Ag3Al4Ca2Mg [P-4m2] was studied in r²SCAN, where its ε″ (interband, 3 eV) equals 8.6 and its ε″ (interband, 5 eV) equals 3.6. Within r²SCAN, Au2MgNi [P4/mmm] is found to have a bare conduction-electron plasma energy Ep of 5.19 eV, a smallest eigenvalue of the unscreened plasma frequency tensor of 3.92 eV, a −Re(ε)/Im(ε) at a wavelength of 633 nm of 0.24, a fraction of incident sunlight absorbed by an opaque specimen of 35 %, a visible light transmittance of a 10 nm film of 20 % and a spectral extent of optical hyperbolicity of 0.00 eV.